Simulation summary

| Compound | System | Functional | Remark | Formation energy E_f with respect to gaseous CH₄, H₂O and H₂ [eV] |
|---|---|---|---|---|
| HCO adsorbed on the MeCp-precovered Rh(111) surface (1.9 MeCp/nm²) | slab area 1.57 × 10⁻¹⁴ cm² per cell | RPBE//rev-vdW-DF2 | the same calculation in rev-vdW-DF2 missed its lab check on clean surfaces | 1.97 |